First-principles data

- SnMo<sub>3</sub>S<sub>6</sub>Te<sub>2</sub> (space group P3m1): DFT (LDA) N(E) within ~0.4 eV of E<sub>F</sub> 0.117 states/eV per atom
- Hf<sub>2</sub>NbWC<sub>4</sub> (space group C2/m): DFT (PBEsol) N(E) within ~0.2 eV of E<sub>F</sub> 0.315 states/eV per atom
- Cs<sub>2</sub>PbBr<sub>4</sub> (space group C2/m), at the lattice parameters of Rb<sub>2</sub>PbBr<sub>4</sub>: rev-vdW-DF2 theoretical minimum direct energy gap 3.051 eV
- MoFeIr<sub>2</sub> (space group Pmmm), at the lattice parameters of CrFeIr<sub>2</sub>: PBEsol+DMFT largest screened d-shell local moment in the paramagnetic phase 1.827 μB, maximum instantaneous local moment of a d shell 2.376 μB